First-principles data

Mg-Ga compound Mg5Ga in #65
functional: r2SCAN
shear modulus: 23.5 GPa
elastic modulus (E): 59.8 GPa
ν: 0.27
density ρ: 2.53 g/cm³
bulk modulus: 43.8 GPa
A^U: 0.33

lanthanum rhodium palladium phosphide La2Rh3PdP4 in #115
functional: r2SCAN
shear modulus: 62.2 GPa
elastic modulus (E): 164 GPa
ν: 0.32
density ρ: 7.87 g/cm³
bulk modulus: 153 GPa
A^U: 0.56

ordered Hf0.75Zr0.25Nb2 in #160
functional: r2SCAN
shear modulus: 26.0 GPa
elastic modulus (E): 73.6 GPa
ν: 0.42
density ρ: 9.53 g/cm³
bulk modulus: 147 GPa
A^U: 0.01

Pd2Cu in I4/mmm
functional: r2SCAN
shear modulus: 54.5 GPa
elastic modulus (E): 148 GPa
ν: 0.36
density ρ: 11.1 g/cm³
bulk modulus: 178 GPa
A^U: 1.8

sodium copper manganese fluoride Na2CuMnF8 in #12
functional: r2SCAN+U
shear modulus: 17.2 GPa
elastic modulus (E): 45.9 GPa
ν: 0.33
density ρ: 3.46 g/cm³
bulk modulus: 41.9 GPa
A^U: 11

copper zinc zirconium sulfide Cu2ZnZrS4 in #121
functional: r2SCAN
shear modulus: 18.4 GPa
elastic modulus (E): 51.3 GPa
ν: 0.39
density ρ: 4.31 g/cm³
bulk modulus: 79.2 GPa
A^U: 0.76

SrNi3Zn9 in C2/m
functional: r2SCAN
shear modulus: 35.1 GPa
elastic modulus (E): 94.1 GPa
ν: 0.34
density ρ: 7.44 g/cm³
bulk modulus: 96.8 GPa
A^U: 1.6

V2MnIr2CuGa2 in #115
functional: r2SCAN
shear modulus: 36.4 GPa
elastic modulus (E): 103 GPa
ν: 0.41
density ρ: 11.5 g/cm³
bulk modulus: 201 GPa
A^U: 35